adsorbate-free cubic-phase TaN(100) with structural distortion, surface Ta atom (bonded to 5 N, and to Cl of the adsorbate; 0.5 Å below the adsorbate-free surface's top heavy atom; one of 4 alike) beside reacted GeCl4 (split into Cl2Ge (on Ta) and 2 × Cl (on Ta)), adsorbed at a surface density of 0.65 × 10¹⁴ per cm² by PBEsol ΔSCF on r2SCAN+rVV10 geometries (remark: its lab check passed, but had no case like this; the thin slab distorts; the surface is metastable, as it has a lower form; the slab is probably too thin, so it may be 0.4 eV off; its calibration, in a metal, may not carry over; other products may be lower) -> Ta 4f7/2 core-level binding energy relative to E_F (calibrated against one experimental peak) 23.88 eV
pristine tantalum (110) substrate, surface Ta atom (bonded to H and 10 Ta; 0.1 Å above the adsorbate-free surface's top heavy atom) beside reacted AlMe2Cl (split into C2H5Al (on Ta), H (on Ta) and Cl (on Ta)), adsorbed at a surface density of 0.81 × 10¹⁴ per cm² by r2SCAN ΔSCF on r2SCAN+rVV10 geometries (remark: its lab check passed, but had no case like this; other products may be lower) -> Ta 4f7/2 core-level binding energy relative to E_F (calibrated against one experimental peak) 22.20 eV, ΔBE(Ta 4f7/2) vs. the substrate peak 0.64 eV, Ta 4f7/2 initial-state shift vs. the substrate line 0.76 eV, relaxation contribution to the Ta 4f7/2 chemical shift with respect to the substrate peak -0.12 eV